Calculations on VFe4AlSi2 (space group R-3m) with DFT (r2SCAN) yield a calculated direct band gap of 0.74 eV.

Calculations on intermetallic VPd6Ga (space group P4/mmm, #123) with DFT (r2SCAN) yield an average partial charge on vanadium by Bader partitioning of 1.31 e, an average partial charge on palladium by Bader partitioning of -0.33 e and an average partial charge on gallium by Bader partitioning of 0.67 e.

Calculations on Na3NpZr2S6 (sodium neptunium zirconium sulfide) (space group C2/m, #12) with DFT (r2SCAN) yield a worst-axis resistivity scaling figure of merit ρ_0 × λ of 136 ×10⁻¹⁶ Ω m².

With r2SCAN+U, we obtain for Sr3Mn2VO9 (strontium manganese vanadium oxide) (space group P2/c, #13) a bulk modulus of 155 GPa.

With DFT (r2SCAN), we obtain for intermetallic Mg7Pd2Ga2 (space group C2/m, #12) an absolute value of eQV_zz/h at the gallium nucleus of 17.3 MHz and a position of the highest-frequency peak in the gallium NQR spectrum of 9.20 MHz.

Calculations on Sr3Ge2N2 (space group P21/m, #11) with DFT (r2SCAN) yield a PDOS(E_F) of strontium 4d orbitals per eV per atom of Sr of 0.12, a PDOS(E_F) of germanium 4s orbitals per eV per atom of Ge of 0.009, a PDOS(E_F) of germanium 4p orbitals per eV per atom of Ge of 0.22 and a PDOS(E_F) of nitrogen 2p orbitals per eV per atom of N of 0.092.

Calculations on Hf3ZrMn2 (space group P4/mmm) with DFT (r2SCAN) yield a DOS at E_F with SOC of 0.88 per eV per atom and a cohesive energy E_c including the spin-orbit interaction of 5.01 eV atom⁻¹.

With r2SCAN+U+rVV10 shifted to the HSE06 gap, we obtain for CsTlFe2I8 (cesium thallium iron iodide) (space group P-3, #147) an ordinary refractive index at 589 nm of 2.94 and a n (E ∥ c, λ = 589 nm) of 3.01.

Calculations on intermetallic Ag4In5 (space group C2/m, #12) with DFT (r2SCAN) yield an average atomic basin volume of silver from Bader analysis of 20.9 Å^3 and an average atomic basin volume of indium from Bader analysis of 23.0 Å^3.

Calculations on SrGeVO5 (space group C2/c, #15) with r2SCAN+U yield a net spin moment of 0.00 μB per atom.

Calculations on intermetallic CuSn (space group Cmcm, #63) with DFT (r2SCAN) yield a DOS at E_F with SOC of 0.31 per eV per atom.

Calculations on Cu2MnO5 (copper manganese oxide) (space group C2/m, #12) with r2SCAN+U yield a cell volume per atom of 12.8 Å3/atom.

Calculations on CaRuO4 (space group I41/amd) with hybrid DFT (HSE06) yield a calculated bandgap of 2.42 eV.

With DFT (r2SCAN), we obtain for PrRuSi (space group P4/nmm) a bulk modulus of 79 GPa.

Calculations on intermetallic Ba4Pt2Ag5 (space group P2/m, #10) with DFT (r2SCAN) yield a cell volume per atom of 29.4 Å3/atom.

With DFT (r2SCAN), we obtain for platinum diselenide (space group Cmcm, #63) a lightness in the CIE L*a*b* color space of 83, a CIE a* of 1, a b* value of 2 and a metric chroma C*_ab of 2.

Calculations on LaZnGa6 (space group P4/mmm) with DFT (r2SCAN) yield a PDOS(E_F) of lanthanum 5d orbitals per eV per atom of La of 0.36, a PDOS(E_F) of lanthanum 4f orbitals per eV per atom of La of 0.19, a PDOS(E_F) of zinc 3d orbitals per eV per atom of Zn of 0.012, a PDOS(E_F) of gallium 4s orbitals per eV per atom of Ga of 0.068 and a PDOS(E_F) of gallium 4p orbitals per eV per atom of Ga of 0.20.

With DFT (r2SCAN), we obtain for CrMn6P4 (chromium manganese phosphide) (space group P-6m2, #187) a μ_Cr of 3.25 Bohr magnetons.

Calculations on La12Cu5Bi (space group Immm) with DFT (r2SCAN) yield a La 5d orbital occupancy per atom of 2.3, a La 5d-band center vs. E_F (occupied states) of -1.33 eV, a La 4f orbital occupancy per atom of 0.1, a La 4f-band center vs. E_F (occupied states) of -1.20 eV, a Cu 3d orbital occupancy per atom of 9.6 and a Cu 3d-band center vs. E_F (occupied states) of -3.31 eV.

Calculations on intermetallic YAu2ZnAl (space group I-4m2, #119) with DFT (r2SCAN) yield an average partial charge on yttrium by Bader partitioning of 1.85 e, an average partial charge on gold by Bader partitioning of -1.85 e, an average partial charge on zinc by Bader partitioning of 0.20 e and an average partial charge on aluminum by Bader partitioning of 1.66 e.

With DFT (r2SCAN), we obtain for AgVWO6 (silver vanadium tungsten oxide) (space group P-31c, #163) an energy above hull (E_hull) of 94 meV atom⁻¹, a cohesive energy per atom of 5.58 eV atom⁻¹, a volumetric mass density of 6.68 g/cc and an energy of formation including the spin-orbit interaction of -1.957 eV atom⁻¹.

Calculations on NiInPuO6 (nickel indium plutonium oxide) (space group P-31c, #163) with r2SCAN+U yield a m_e* (∥ ab) of 3.8 m_0 and an electron mass parallel to the c-axis of 10 m_0.

Calculations on ZrMnAu6 (space group C2/m) with DFT (r2SCAN) yield a bandgap calculated with spin–orbit coupling (SOC) of 0.00 eV.

With r2SCAN+rVV10, we obtain for Ca2InSbP (space group P21/m) a Sb 5p-band center vs. E_F (occupied states) of -2.68 eV, a P 3p orbital occupancy per atom of 4.6 and a P 3p-band center vs. E_F (occupied states) of -2.92 eV.